Compound & Space group & System & Functional & Remark & Result \\
\hline
bare GaN(10-10) & - & F atom (bonded to Ga of the surface; F-surface Ga 1.78 Å) of reacted NF3 (split into N2 (with N from the slab, on Ga) and 3 × F (on Ga)), coverage 1.01 per nm² & HSE06 ΔSCF on r²SCAN+rVV10 geometries & not checked against measurements; other products may be lower & F 1s binding energy shift relative to F bonded to N in gas-phase NF3 -6.77 eV \\
monoclinic HfO2 & P21/c & Lu on Hf's site next to interstitial F, charge -2, atom: F with 2 Hf at 2.18 to 2.26 Å, 7 O at 2.31 to 2.79 Å and 1 Lu at 2.44 Å, part of the defect & HSE06 ΔSCF on r²SCAN geometries & such values missed their lab check, which had only other elements & F 1s binding energy minus that of fluorine substituting for oxygen in charge state +1 -2.40 eV \\
2×1-reconstructed Si(100) slab with both atoms of every dimer singly H-terminated & - & F atom (in C4F5; bonded to C; F-C 1.36 Å) of reacted hexafluorobutadiene (split into C4F5 (on Si) and F (on Si)), adsorbate coverage of 0.85 per nm² & HSE06 ΔSCF on r²SCAN+rVV10 geometries & not checked against measurements; other products may be lower & core-level F 1s binding-energy shift relative to F bonded to C in gaseous C4F6, F-C 1.35 Å -1.99 eV \\